| Compound | Case | Theory | Remark | Result |
|---|---|---|---|---|
| 4H-SiC(0001):H surface | neutral O atom on C's site, 0.98 nm² surface cell | r2SCAN+rVV10 | includes a rearrangement of the surface | mean length of the O atom's bonds to the host (in the second atomic layer) 1.80 Å; mean length of the O atom's bonds to the host (in the fourth atomic layer) 1.82 Å; mean length of the O atom's bonds to the host (in the sixth atomic layer) 1.82 Å |
| clean GaN(10-10) under −3.0% biaxial strain | neutral O atom on N's site, surface cell area 1.24 nm² | r2SCAN+rVV10 | the reference has a trapped carrier, so it depends on that one's depth | average O-host bond distance d_avg (surface atomic layer) 1.88 Å; mean length of the O atom's bonds to the host (in the fourth atomic layer) 1.98 Å; average O–host bond length for O in the sixth atomic layer 2.00 Å |